compound, space group, theory, calculated electronic band gap [eV]
HfIr2Cu, P4/mmm, DFT (r2SCAN), 0.00